DFT results

compound; case; functional; d_min(C_molecule–H_inhibitor) [Å]; height of the precursor Mo atom above the topmost heavy atom of the undisturbed layer [Å]; net molecular charge in the adsorbed state (Bader partitioning) [e]
bare TiN(100) surface; "Mo(CO)6 adsorbed on a full inhibitor layer of butanal (bound by butanal → C4H7O* + ½ H2; 5.6 per nm²), 1.78 nm² supercell"; r2SCAN+rVV10; 2.62; 1.3; -0.03